First-principles data

According to GGA-PBEsol, the band of the rock of CH3 bonded to In (mixed with the motion of the slab's own bonds; 3 modes per cell) at the reacting site after the step O-SiMe3* + InMe3 → O-InMe2* + SiMe4 (earlier: SiMe3(NMe2) binds at O-H and loses NMe2 as HNMe2) on (101) surface of α-cristobalite SiO₂ with 4.9 Q³ silanols/nm² (cell area 1.6 nm²) (remark: not checked against measurements; another conformer than in r2SCAN+rVV10; the product may have lower forms; less sure, as it couples to atoms that were held; rough, from few k-points) has a sum of the two in-plane components of the infrared intensity per cell of 240 km/mol.